ordered Sn0.125Si0.875C (Pm, #6), strained +6.75% in shear between [010] and [001]
functional: GFN1-xTB (tight binding)
conduction-band effective mass: 0.58 m_e

Pb2HfSnO6 (Amm2)
functional: LAK
harmonic average of the effective mass of holes over crystal directions: 0.690 m_e

SnGeSi2O8 (P2/m)
functional: DFT (PBE)
calculated minimum vertical band gap: 2.469 eV

GeSb2STe3, sheet, uniaxially strained in-plane by +1.5%, normal to a shortest lattice vector
functional: DFT (PBEsol)
remark: doubtful
ionization potential (IP): 4.97 eV